First-principles data

Q: What does rev-vdW-DF2 give for As in place of one Al atom 2.8 Å below the Al-terminated RuAl(100) surface?
A: The perpendicular height of arsenic measured from the outermost atoms of the clean surface is -2.83 Å, the As displacement from the ideal lattice site is 0.01 Å, the r(As–nearest Ru) is 2.53 Å, the r(As–nearest Al) is 2.92 Å, the Bader charge of the arsenic atom is -0.01 e and the Δr_max (host atoms) is 0.09 Å.